First-principles data

Task: estimate the r2SCAN result for SmPdAl [Pnma] (remark: metallic, and in good metals electrons carry most of the heat).
Answer: ratio of bulk modulus to shear modulus 3.09, longitudinal acoustic velocity 4.27 km s⁻¹, transverse acoustic velocity 2.03 km s⁻¹, mean sound velocity v_m 2.28 km s⁻¹, θ_D 248 K and minimum phonon thermal conductivity 0.62 W/(m K)

Q: What does r2SCAN give for VMn₂Ir [Fm3̄m]?
A: The V 3d partial density of states at the Fermi level per eV per V atom is 0.36, the Mn 3d partial density of states at the Fermi level per eV per Mn atom is 0.34 and the Ir 5d partial density of states at the Fermi level per eV per Ir atom is 0.51.

Q: What does r2SCAN give for Y₂NiIr₂ [C2/c]?
A: The EFG tensor eigenvalue V_zz for Y is 7.69 ×10²¹ V/m², the electric field gradient asymmetry η at the yttrium nucleus is 0.63, the EFG tensor eigenvalue V_zz for Ni is -1.34 ×10²¹ V/m², the electric field gradient asymmetry η at the nickel nucleus is 0.99, the absolute value of eQV_zz/h at the nickel nucleus is 5.24 MHz and the highest Ni NQR frequency is 3.01 MHz.

Q: What does r2SCAN give for Rb2BaP4O12 [I-4]?
A: The m_e* in the ab plane is 0.52 m₀ and the electron effective mass along the c axis is 0.55 m₀.

Q: What does r2SCAN give for TiRhZnIn [F-43m]?
A: The g(E_F) is 0.31 per eV per atom.

Task: estimate the r2SCAN result for Rh₃IrGe₄ [Pm].
Answer: plasma frequency ω_p 4.24 eV, √⟨v_F²⟩ 4.83 ×10⁵ m/s, ρ_0 × λ 13.8 ×10⁻¹⁶ Ω m², min. plasma freq. 2.57 eV, maximum plasma energy ħω_p 5.96 eV and resistivity × MFP along the best axis 7.53 ×10⁻¹⁶ Ω m²

Task: estimate the r2SCAN result for K3In3OsO8 [R-3m].
Answer: magnitude of m_s(Os) with SOC 0.94 μ_B

Q: What does r2SCAN give for MgCu₄As₂ [P4₂/mnm]?
A: The per-atom electron population of the occupied Cu(3d) states is 9.7, the band center ε_3d − E_F of occupied Cu states is -3.44 eV, the per-atom electron population of the occupied As(4s) states is 1.7, the band center ε_4s − E_F of occupied As states is -12.06 eV, the per-atom electron population of the occupied As(4p) states is 4.5 and the band center ε_4p − E_F of occupied As states is -4.26 eV.